DFT results

AuLiO4Sr2 (P4/mmm, #123) (+2% biaxial strain parallel to (001), zero out-of-plane strain) was studied in DFT-PBEsol, where its electron band mass equals 0.99 m_e. Within r2SCAN+D3(BJ), C16H11ISe (P1, #1) (remark: doubtful) is found to have an electron band mass of 2.46 m_e. AsB2Sb (Cm, #8) was studied in DFT-PBEsol (remark: doubtful), where its electron band mass equals 0.29 m_e. ordered YAgSe0.75S0.25Te (Pm, #6) was studied in DFT-PBEsol (remark: doubtful), where its electron band mass equals 0.63 m_e. Within r2SCAN+D3(BJ), C2H4O2SSe (Pc) (-1% uniaxial strain along [010]) is found to have an electron band mass of 1.02 m_e. Within vdW-DF2, Ge6SSeTe4 (P-3m1, #164) (remark: doubtful) is found to have an electron band mass of 0.14 m_e. Within DFT-r2SCAN, ordered Ba0.5Sr0.5In2O4 (Pm, #6) (at p = 4 GPa) is found to have an electron band mass of 0.33 m_e. Within BLYP, InLaSeTe (R3m, #160) (remark: doubtful) is found to have an electron band mass of 1.13 m_e. Within DFT-r2SCAN, BeCd6Se5Te2 (R3m) is found to have an electron band mass of 0.10 m_e. C8H10P2 (P21/c, #14) (at p = 2 GPa) was studied in HSE06+D3(BJ) (remark: doubtful), where its electron band mass equals 1.51 m_e. Within DFT-HSE06, LiNbO3-type magnesium titanate (-2% isotropic strain within the (0001) plane) is found to have an electron band mass of 1.65 m_e. lead zirconate (PbZrO3) (Amm2, #38) ([001] axis strained by +1.5%, remaining dimensions unchanged) was studied in r2SCAN+SOC, where its electron band mass equals 0.40 m_e.